Computed values

When gaseous WOBr3 (10 Pa in 100 Pa of N2) is calculated with unimolecular rate theory on CCSD(T)//PBE0-D3(BJ) (remark: the same calculation in ωB97M-V missed its lab check on main-group rates; a ground state's spin is unsure), the log10 of an upper bound on the total one-step unimolecular decomposition rate in s⁻¹ (100 °C) is -25.8, the log10 of an upper bound on the total one-step unimolecular decomposition rate in s⁻¹ (200 °C) is -17.2, the log10 of an upper bound on the total one-step unimolecular decomposition rate in s⁻¹ (300 °C) is -11.7, the log10 of an upper bound on the total one-step unimolecular decomposition rate in s⁻¹ (400 °C) is -8.1 and the temperature at which an upper bound on the total one-step unimolecular decomposition rate reaches 0.01 s⁻¹ is 695 °C.
We ran unimolecular rate theory on CCSD(T)//PBE0-D3(BJ) on gaseous AlH2(MeCp) (10 Pa in N2 diluent (100 Pa)) (remark: the same calculation in ωB97M-V missed its lab check on main-group rates) and found that its log10 of an upper bound on the total one-step unimolecular decomposition rate in s⁻¹ (100 °C) is -13.7, its log10 of an upper bound on the total one-step unimolecular decomposition rate in s⁻¹ (200 °C) is -8.1, its log10 of an upper bound on the total one-step unimolecular decomposition rate in s⁻¹ (300 °C) is -4.4, its log10 of an upper bound on the total one-step unimolecular decomposition rate in s⁻¹ (400 °C) is -1.7 and its temperature at which an upper bound on the total one-step unimolecular decomposition rate reaches 0.01 s⁻¹ is 390 °C.
We ran unimolecular rate theory on ωB97M(2)//PBE0-D3(BJ) on gaseous WOCl3 (10 Pa in N2 diluent (100 Pa)) (remark: the same calculation in ωB97M-V missed its lab check on main-group rates; a ground state's spin is unsure) and found that its log10 of an upper bound on the total one-step unimolecular decomposition rate in s⁻¹ (100 °C) is -34.6, its log10 of an upper bound on the total one-step unimolecular decomposition rate in s⁻¹ (200 °C) is -24.0, its log10 of an upper bound on the total one-step unimolecular decomposition rate in s⁻¹ (300 °C) is -17.2 and its log10 of an upper bound on the total one-step unimolecular decomposition rate in s⁻¹ (400 °C) is -12.6.
When gaseous Pt(CH3)3Cp (10 Pa in N2 diluent (100 Pa)) is calculated with unimolecular rate theory on CCSD(T)//PBE0-D3(BJ) (remark: the same calculation in ωB97M-V missed its lab check on main-group rates; faster routes may be missing), the log10 of an upper bound on the total one-step unimolecular decomposition rate in s⁻¹ (100 °C) is -13.0, the log10 of an upper bound on the total one-step unimolecular decomposition rate in s⁻¹ (200 °C) is -6.3, the log10 of an upper bound on the total one-step unimolecular decomposition rate in s⁻¹ (300 °C) is -2.0, the log10 of an upper bound on the total one-step unimolecular decomposition rate in s⁻¹ (400 °C) is 1.0 and the temperature at which an upper bound on the total one-step unimolecular decomposition rate reaches 0.01 s⁻¹ is 300 °C.